Simulation summary

We ran r2SCAN+rVV10 on an MFM capacitor at V = 0 (film: Pca21 Hf₀.₅Zr₀.₅O₂ (001), both electrodes: TaN (111) with Ta termination) (8 cation planes thick, ordered alloy, rock-salt TaN strained to fit the film, abrupt single-domain model, polarization counted from cubic fluorite, polarized from bottom to top, with one O vacancy in the outermost layer at the top interface, one per 79 Å², neutral cell, planes counted from the interface that the polarization points away from) (remark: not checked against measurements; an electrode reconstructed) and found that its layer-resolved density of states at E_F for cation layer 1 is 0.25 per eV per cation, its layer-resolved density of states at E_F for cation layer 2 is 0.012 per eV per cation, its layer-resolved density of states at E_F for cation layer 3 is 0.0012 per eV per cation, its layer-resolved density of states at E_F for cation layer 4 is 0.00011 per eV per cation, its layer-resolved density of states at E_F for cation layer 5 is 6.4e-05 per eV per cation and its layer-resolved density of states at E_F for cation layer 6 is 0.00082 per eV per cation.
We ran optB88-vdW//r2SCAN+rVV10 on the reaction Hf(NO3)4 → HfN3O9* + NO3* (in which further bonds part too) on bare TiN(100) (1.16 nm² cell) (remark: not checked against measurements; other bonds change too) and found that its reaction energy from the separated reactants to the adsorbed products is -7.69 eV.
When Sn(NH₂)₃⁻ formation through loss of neutral NH₂ in DEA to gaseous Sn(NH₂)₄ is calculated with ωB97M-V//ωB97X-D3(BJ) (remark: not checked against measurements), the thermochemical threshold at 0 K is 1.14 eV.
We ran harmonic transition-state theory on optB88-vdW//rev-vdW-DF2 on the reaction HiPr-amd* → iPr-amd* + H* on Al-terminated θ-CuAl2(001) (HiPr-amd: N,N'-diisopropylacetamidine, iPr-amd: N,N'-diisopropylacetamidinate) (remark: the same calculation in rev-vdW-DF2 missed its lab check on barriers) and found that its 200 °C forward rate constant, log10(k/s⁻¹) is 3.8, its 300 °C forward rate constant, log10(k/s⁻¹) is 5.6, its 400 °C forward rate constant, log10(k/s⁻¹) is 6.8, its log10 k_b (s⁻¹ per site, unit coverages) at 300 °C is 0.7 and its log10 of the reaction probability per incident gas molecule at 300 °C is 0.0.
When a Ga atom (bonded to 5 O; 3.31 Å from the defect) at an O vacancy holding one H (charge +1; as H on metal; the missing O was bonded to 1 In and 3 Ga; nearest metals Ga at 2.1 Å, Ga at 2.1 Å, In at 2.2 Å, Ga at 2.4 Å and Ga at 3.2 Å) in amorphous ternary oxide containing indium and gallium in a mole ratio of 1 to 2 is calculated with LAK on r2SCAN geometries (remark: such values missed their lab check; a learned potential made the glass; the sign means little, as η is near 1), the ⁷¹Ga NMR quadrupolar coupling parameter C_Q is 15.2 MHz.
We ran ωB97X-D3(BJ) on the gas-phase silylation TaBr5 + SiH4 → Ta(SiH3)Br4 + HBr and found that its entropy of reaction at 298 K and 1 bar is 16.7 J/(mol K) and its ΔZPE_rxn is -2.3 kJ mol⁻¹.
When gaseous Hf(NH2) (name: amidohafnium) is calculated with PBE0-D3(BJ)//ωB97X-D3(BJ) (remark: not checked against measurements), the ionization energy without geometry relaxation is 6.36 eV and the IP_ad is 6.25 eV.
We ran a collision-limit estimate on r2SCAN-D4//PBE0-D3(BJ) on the gas-phase reaction ZrCl4(py) → ZrCl4 + pyridine (py: pyridine) (remark: not checked against measurements) and found that its log10 of the upper limit to the high-pressure-limit rate constant (s⁻¹) at 200 °C is 8.0, its log10 of the upper limit to the high-pressure-limit rate constant (s⁻¹) at 300 °C is 9.7 and its log10 of the upper limit to the high-pressure-limit rate constant (s⁻¹) at 400 °C is 10.9.
We ran r2SCAN+rVV10 on antipolar orthorhombic (Pbca) HfO2 with Si on 3.12% of the cation sites and uncompensated vacancies on 1.56% of the O sites (stress-free, one quasi-random Hf31SiO63 cell) and found that its volume per cation is 32.93 Å3.
We ran r2SCAN-D4//ωB97X-D3(BJ) on the process e⁻ + Al(CF₃)₂ → Al(CF₃) + CF₃⁻ (dissociative attachment, gas phase) (remark: not checked against measurements) and found that its thermochemical threshold at 0 K is 0.25 eV.
We ran r2SCAN+rVV10 on the reaction Y(HCOO)3* + 3 H* (on O) → Y vacancy holding 3 H + Y(HCOO)3(g) at a top Y atom (originally bonded to 5 O) on clean Y₂O₃(111) surface of the bixbyite phase (1.94 nm² supercell) (remark: not checked against measurements; a state may be metastable) and found that its energy required for desorption of the etch product is 6.04 eV.
When the reaction C5H5* → C5H4* + H* (ligand's decomposition on a metal; following CpH → C5H5* + H) on bare Ir(111) facet (1.02 nm² supercell) is calculated with r2SCAN+rVV10 (remark: not checked against measurements), the energy of reaction is 0.81 eV and the ΔE_rxn, product at the best site found is 0.77 eV.
We ran r2SCAN+rVV10 on the reaction O-H* + (O)2Hf(NEtMe)2* → (O)3Hf(NEtMe)* + HNEtMe (later ligand exchange; following O-H* + Hf(NEtMe)4 → O-Hf(NEtMe)3* + HNEtMe and then O-H* + O-Hf(NEtMe)3* → (O)2Hf(NEtMe)2* + HNEtMe; the grafted Hf is bonded to three O of the surface) on hydroxylated monoclinic HfO₂(-111) with 2.3 terminal and 2.3 bridging OH/nm² (1.31 nm² supercell) (remark: not checked against measurements) and found that its E_rxn to fully separated products is 2.48 eV, its reaction energy to separated products at the most favourable site found is 1.68 eV, its reaction energy, final state = products on the surface before desorption is 0.71 eV and its product desorption energy is 1.77 eV.
When an excess Ru atom in non-crystalline Si₃N₄ (q = +3, midgap Fermi level, mean over the most stable site in each supercell) is calculated with HSE06 on r2SCAN geometries (remark: not checked against measurements; a learned potential made the glass; the guest binds to a flaw of the glass in some cells), the solution energy relative to a free Ru atom is -0.40 eV.
When the gas-phase ion-pair formation e⁻ + SiH2(NSi2H6) → SiH2⁻ + NSi2H6⁺ (rearranged) + e⁻ is calculated with CCSD(T)//ωB97X-D3(BJ) (remark: not checked against measurements), the thermochemical threshold at 0 K is 8.43 eV.
We ran a collision-limit estimate on PBE0-D3(BJ) on the gas-phase reaction [InMe2(SH)]2 → 2 InMe2(SH) (remark: not checked against measurements) and found that its log10 of the upper limit to the high-pressure-limit rate constant (s⁻¹) at 200 °C is 4.8, its log10 of the upper limit to the high-pressure-limit rate constant (s⁻¹) at 300 °C is 7.5 and its log10 of the upper limit to the high-pressure-limit rate constant (s⁻¹) at 400 °C is 9.4.
When the H₃O⁺-assisted cleavage of the Si–N bond of Si(OH)₃-N(SiH₃)₂ (a Si3N4 model cluster) by HF in water (explicit solvation by 3 extra waters, 1 molar etchant in preassociated form, associative channel) is calculated with r2SCAN-D4/SMD//B3LYP-D4 (remark: this method missed its lab check; the change with temperature is unreliable; ωB97M-V's Si-N barriers are far below those from measured etch rates), the log10 of the per-bond transition state theory rate in s⁻¹ at 80 °C with 1 M preformed etchant complex is 2.9.
When a Zn atom (bonded to 4 O; 3.80 Å from the defect) at an O vacancy holding two H (charge 0; as two H on metals; the missing O was bonded to 4 In; nearest metals In at 2.1 Å, In at 2.2 Å, In at 2.7 Å, In at 3.0 Å and In at 3.5 Å) in amorphous ternary oxide containing indium and zinc in a mole ratio of 2 to 1 is calculated with r²SCAN (remark: such values missed their lab check; a learned potential made the glass; the structure isn't a minimum in HSE06), the QCC C_Q for Zn-67 is -15.0 MHz and the η (EFG) is 0.49.
When B on Al's site next to interstitial H in wurtzite AlN (P63mc) (charge +1, Cs symmetry, local vibrational mode: the 2nd highest of 3) is calculated with r²SCAN, the deuterium isotopic shift Δν in the harmonic approximation (D substituted for the defect H) is -8.2 cm^-1, the harmonic isotopic frequency ratio ω_H/ω_D (D substituted for the H atom of the defect) is 1.009 and the ¹¹B→¹⁰B isotope shift of the harmonic frequency for the defect's B atom is 26.6 cm^-1.
When one adsorbed Ta atom on an Cu(100) substrate (without surface reaction) is calculated with r2SCAN+rVV10 (remark: this method missed its lab check), the E_b = E_slab + E_atom − E_slab+atom is 4.60 eV.
We ran RPBE-D3//r2SCAN+rVV10 on MeSH adsorbed on amorphous SiO2 with 4.1 F per nm² (coverage 0.69 per nm², intact) (remark: not checked against measurements; one small patch, and a learned potential made the glass; the surface is metastable, as it has a lower form) and found that its ΔE_ads (negative means binding) is -0.36 eV.
We ran rev-vdW-DF2 on a pseudomorphic Cu film on Al(110) (remark: the same calculation in r2SCAN+rVV10 missed its lab check on wetting; two layers have merged into one denser, buckled layer; includes a change of the substrate itself) and found that its formation energy per atom of monolayer 2 relative to the unstrained bulk metal is 0.38 eV.
We ran transition-state theory with Eckart tunneling on PBE0-D3(BJ)//ωB97X-D3(BJ) on the vapor-phase ligand metathesis of RuF₅ with SiH₂Cl₂ giving RuClF₄ and SiH₂ClF (remark: not checked against measurements; overstated, as the saddle lies below the reactants) and found that its log₁₀ of the second-order rate constant (cm³ molecule⁻¹ s⁻¹) in the infinite-pressure limit at 100 °C is -9.6, its log₁₀ of the second-order rate constant (cm³ molecule⁻¹ s⁻¹) in the infinite-pressure limit at 200 °C is -9.9, its log₁₀ of the second-order rate constant (cm³ molecule⁻¹ s⁻¹) in the infinite-pressure limit at 300 °C is -10.6 and its log₁₀ of the second-order rate constant (cm³ molecule⁻¹ s⁻¹) in the infinite-pressure limit at 400 °C is -11.2.
We ran r2SCAN-D4//ωB97X-D3(BJ) on CoF₂Cl → CoFCl + F (gas phase) (remark: not checked against measurements) and found that its bond dissociation energy D_0 is 3.71 eV.